Crystal & Space group & Theory & net magnetic moment μ [μB per atom] & experiment \\
\hline
NiB2O4 & C2/c & r2SCAN+U & 0.00 & - \\
ZnNiGaO$_{4}$ & C2/c & r2SCAN+U & 0.00 & - \\
CuNiCoF$_{6}$ & C2/c & r2SCAN+U & 0.44 & - \\
LaMnTeO6 & C2/c & r2SCAN+U & 0.44 & - \\
Fe3Si2O8 & P21/c & r2SCAN+U & 0.00 & - \\
Na$_{4}$IrO$_{4}$ & I4/m & DFT (r2SCAN) & 0.00 & - \\
SnNb$_{3}$(PO$_{4}$)$_{6}$ & R3 & DFT (r2SCAN) & 0.03 & - \\
tetragonal spinel MnV$_{2}$O$_{4}$ & I4$_{1}$/a & r2SCAN+U & 0.14 & MnV2O4 (spinel, Fd-3m): saturation moment per atom = 0.293 μB (4 K) \\
Na3CoO3 & P-1 & r2SCAN+U & 0.00 & - \\
LaCrTeO$_{6}$ & P-31c & r2SCAN+U & 0.00 & - \\
BaCu$_{4}$VO(PO$_{4}$)$_{4}$ & P42$_{1}$2 & r2SCAN+U & 0.00 & - \\
hauerite (MnS$_{2}$) & - & DFT (r2SCAN) & 0.00 & - \\
MgFeGaO$_{4}$ & Imma & r2SCAN+U & 0.00 & - \\
BaMn2O3 & Immm & r2SCAN+U & 0.00 & - \\
FeTh2S5 & C2/c & DFT (r2SCAN) & 0.00 & - \\
SrCr(AsO$_{4}$)$_{2}$ & C2/m & r2SCAN+U & 0.00 & - \\